Calculated properties

1. excess Zn atom in non-crystalline Ru$_{80}$P$_{20}$, relaxed from the largest voids, site-averaged: DFT-r2SCAN (remark: a learned potential made the glass) Bader charge of Zn (at the easiest hop's saddle) 0.37 e, Bader volume of Zn (at the easiest hop's saddle) 10.9 Å³, magnetic moment of Zn (at the easiest hop's saddle) 0 μB, distance from Zn to its nearest atom (at the easiest hop's saddle) 2.38 Å
2. rhodium aluminide (No. 221), Zn diffusion via vacancies, substituting for Al, as a complex with a vacant Al site: DFT-r2SCAN Bader charge of Zn (at the transition state) 0.44 e, magnetic moment of Zn (at the transition state) 0 μB, relaxation volume (at the transition state) 0.6 Å³, shortest Zn-Rh distance (at the transition state) 2.59 Å, shortest Zn-Al distance (at the transition state) 2.95 Å
3. excess Zn atom in non-crystalline TiSi, relaxed from the largest voids, site-averaged: DFT-r2SCAN (remark: a learned potential made the glass) Bader charge of Zn (at rest) -0.44 e, Bader volume of Zn (at rest) 14.6 Å³, magnetic moment of Zn (at rest) 0 μB, distance from Zn to its nearest atom (at rest) 2.32 Å
4. excess Zn atom in non-crystalline SnO$_2$, net charge +2, mean of the cells: DFT-r2SCAN (remark: a learned potential made the glass) Bader charge of Zn (at the transition state of migration) 1.27 e, net spin moment (at the transition state of migration) 0.0 μB, distance from Zn to its nearest atom (at the transition state of migration) 1.83 Å, strain energy of the glass (at the transition state of migration) 2.73 eV
5. alpha-Al2O3 (R-3c), Cl on O's site next to Zn on Al's site, charge 0, atom: Zn with 5 O at 1.86 to 2.41 Å and 1 Cl at 2.35 Å, part of the defect: DFT-r2SCAN Bader charge of Zn (ground state) 1.33 e